Formula  System  Functional  Force pulling the AlF back (at 10.34 fs) [eV/Å]  Force pulling the AlF back (at 25.31 fs) [eV/Å]  Force pulling the AlF back (at 43.96 fs) [eV/Å]  Force pulling the AlF back (at 69.39 fs) [eV/Å]  Force pulling the AlF back (at 102.06 fs) [eV/Å]  Force pulling the AlF back (at 144.56 fs) [eV/Å]
(110)-oriented aluminum with 8.9 × 10¹⁴ fluorine atoms/cm² added to its bare surface  recoil ejection of AlF from the surface, kick along the outward normal to the group AlF as a whole with ligands that it shared with its neighbours, which has 7 Al-Al and 1 F-Al bonds to the surface and whose Al lies 4.31 Å below the highest atom, 0.90 nm² cell at 0 K, one trajectory after a recoil of 6.032 eV  r²SCAN molecular dynamics  4.31  3.56  1.67  0.64  0.37  0.34